DFT results

[DFT-HSE06] La3SnSb2 [Immm, No. 71], point defect O_i^{0}, 30 atoms per supercell: electronic density of states near the Fermi level (within about 0.4 eV) = 0.439 states/eV per atom